Computed values

[r2SCAN+U] Ni2Fe3Ti(PO4)6 (space group R3): mean Bader basin volume (Ni) = 10.2 Å³, mean Bader basin volume (Fe) = 7.3 Å³, mean Bader basin volume (Ti) = 6.8 Å³, mean Bader basin volume (P) = 2.8 Å³, mean Bader basin volume (O) = 14.9 Å³
[DFT (r2SCAN)] VCr2B6 (space group P6/mmm): mean Bader basin volume (V) = 8.1 Å³, mean Bader basin volume (Cr) = 8.2 Å³, mean Bader basin volume (B) = 7.6 Å³
[DFT (r2SCAN)] WNi12Al3 (space group P4/mmm, No. 123): mean Bader basin volume (W) = 13.0 Å³, mean Bader basin volume (Ni) = 12.4 Å³, mean Bader basin volume (Al) = 5.2 Å³
[DFT (r2SCAN)] Y2In3 (space group Fdd2, No. 43): mean Bader basin volume (Y) = 18.6 Å³, mean Bader basin volume (In) = 31.2 Å³
[r2SCAN+rVV10] C5H11CuN3O3 (space group P-1, No. 2): mean Bader basin volume (Cu) = 11.2 Å³, mean Bader basin volume (C) = 6.7 Å³, mean Bader basin volume (O) = 13.3 Å³, mean Bader basin volume (N) = 14.3 Å³, mean Bader basin volume (H) = 5.7 Å³
[DFT (r2SCAN)] U4Ru7Ge6 (space group Im-3m, No. 229): mean Bader basin volume (U) = 18.5 Å³, mean Bader basin volume (Ru) = 17.1 Å³, mean Bader basin volume (Ge) = 16.1 Å³
[DFT (r2SCAN)] LaBS3 (space group C2/m, No. 12): mean Bader basin volume (La) = 21.1 Å³, mean Bader basin volume (B) = 3.6 Å³, mean Bader basin volume (S) = 24.5 Å³
[r2SCAN+rVV10] Rb2UOS3 (space group Immm, No. 71): mean Bader basin volume (Rb) = 27.4 Å³, mean Bader basin volume (U) = 16.5 Å³, mean Bader basin volume (O) = 15.1 Å³, mean Bader basin volume (S) = 33.4 Å³
[DFT (r2SCAN)] CrFe4Al3 (space group P4/mmm, No. 123): mean Bader basin volume (Cr) = 11.0 Å³, mean Bader basin volume (Fe) = 16.3 Å³, mean Bader basin volume (Al) = 7.1 Å³
[DFT (r2SCAN)] NbPtCuZn (space group F-43m, No. 216): mean Bader basin volume (Nb) = 13.2 Å³, mean Bader basin volume (Pt) = 20.9 Å³, mean Bader basin volume (Cu) = 12.9 Å³, mean Bader basin volume (Zn) = 11.9 Å³
[DFT (r2SCAN)] YRh3H6 (space group R32, No. 155): mean Bader basin volume (Y) = 13.4 Å³, mean Bader basin volume (Rh) = 16.1 Å³, mean Bader basin volume (H) = 3.8 Å³
[DFT (r2SCAN)] Ca2N2Br (space group C2/c, No. 15): mean Bader basin volume (Ca) = 13.1 Å³, mean Bader basin volume (N) = 14.8 Å³, mean Bader basin volume (Br) = 34.5 Å³
[r2SCAN+rVV10] Rb3Bi3US8 (space group R-3m): mean Bader basin volume (Rb) = 28.2 Å³, mean Bader basin volume (Bi) = 22.2 Å³, mean Bader basin volume (U) = 19.8 Å³, mean Bader basin volume (S) = 32.6 Å³
[DFT (r2SCAN)] La2RuAg (space group Fm-3m): mean Bader basin volume (La) = 22.4 Å³, mean Bader basin volume (Ru) = 29.0 Å³, mean Bader basin volume (Ag) = 24.8 Å³
[DFT (r2SCAN)] YSc2MgRh4 (space group R-3m, No. 166): mean Bader basin volume (Y) = 13.4 Å³, mean Bader basin volume (Sc) = 10.3 Å³, mean Bader basin volume (Mg) = 5.4 Å³, mean Bader basin volume (Rh) = 24.0 Å³
[DFT (r2SCAN)] Rh3Sn2Sb2 (space group P2_1/c, No. 14): mean Bader basin volume (Rh) = 19.3 Å³, mean Bader basin volume (Sn) = 20.7 Å³, mean Bader basin volume (Sb) = 23.6 Å³